Simulation summary

DFT-r2SCAN run on HfO2 on SiO2 on Si(110), Si dangling bond (backed by three Si, a centre of the Pb family) with added F near the interface, d = 0.9 Å into Si, interface 1: upper Si(110)/SiO2 (remark: one site in one model; the site was built around H, so may be tight; a lower structure may be missing; not checked against measurements) finished: ΔE_pass (molecular F2 reference, E_F at Si midgap, negative if exothermic) = -4.25 eV, passivation reaction energy ΔE_r (products minus reactants, HF source, 1/2 H2 by-product, E_F at mid-gap of Si) = -1.43 eV
DFT-r2SCAN run on near-interface N vacancy with incorporated F in the Si3N4/Si(001) stack, distance from interface 1 into the amorphous Si3N4: 0.3 Å (remark: one site in one model; the defect moves or rebonds away from this site; includes a wider rearrangement of the stack; its depth differs with its charge; not checked against measurements) finished: ΔE_pass (molecular F2 reference, E_F at Si midgap, negative if exothermic) = -6.00 eV, passivation reaction energy ΔE_r (products minus reactants, HF source, 1/2 H2 by-product, E_F at mid-gap of Si) = -3.19 eV
DFT-HSE06 run on (V_O + F) near the interface of amorphous SiO2 with overlying monoclinic HfO2(001), m-HfO2 side of interface 1, defect-interface separation 1.5 Å (remark: one site in one model; a lower state of another sort isn't counted; not checked against measurements) finished: passivation reaction energy (negative if exothermic) exchanging atoms with F2 molecules (Fermi level at mid-gap of monoclinic HfO2) = -5.94 eV, passivation reaction energy (negative if exothermic) from HF, releasing 1/2 H2 (Fermi level at mid-gap of monoclinic HfO2) = -3.04 eV